{"formula": "Mg solute at the Σ5(210)[001] STGB in fcc Rh", "case": "solute on the most highly compressed Rh site, 0.81 nm² of boundary per solute atom", "xc": "r²SCAN", "remark": "this method missed its lab check", "segregation energy ΔE_seg from a bulk Rh substitutional site (negative if bound) [eV]": -0.08}